Computed values

formula & system & theory & remark & result \\
\hline
non-crystalline Al$_2$O$_3$ with 7.2 surface OH groups per square nanometer & reaction O-H* + MoOF4 → O-MoOF3* + HF at a full inhibitor layer of bis(dimethylamino)dimethylsilane (bound by SiMe2(NMe2)2 + H* → SiC4H12N* + C2H7N; 1.8 per nm²), less one molecule per cell,, in-plane cell area 1.11 nm², pressure of the gas 10 Pa & transition-state theory on optB88-vdW//r²SCAN+rVV10 & not checked against measurements; its electronic state is in doubt; one patch of a glass that a learned potential made; the slab has a lower form; with estimated vibrations & log10(net TOF / s⁻¹) at 250 °C, without competing reactions 4.2; log10(net TOF / s⁻¹) at 400 °C, without competing reactions 4.2; log10(net TOF / s⁻¹) at 550 °C, without competing reactions 4.1 \\
bare Cu(111) versus methylated amorphous SiO$_2$ (SiOCH model) with 2.8 Si-CH$_3$ per nm² and 1.4 OH per nm² & initial uptake of RuO4 after the inhibitor trichloro(propyl)silane (100 Pa; a full layer wherever it stays), under 10 Pa of precursor & transition-state theory on r²SCAN+rVV10 (no better than guessing on published processes) & this method missed its lab check on sticking probabilities; first steps on ideal surfaces, not a film's selectivity; one patch of a glass that a learned potential made; the slab may have a lower form; this approach missed its lab check on selectivity; uptake on Cu(111) is rough; uptake on SiOCH may be too low & lg of the substrate-to-substrate uptake rate ratio, Cu(111) divided by SiOCH, T = 150 °C 12.9; lg of the substrate-to-substrate uptake rate ratio, Cu(111) divided by SiOCH, T = 250 °C 10.7 \\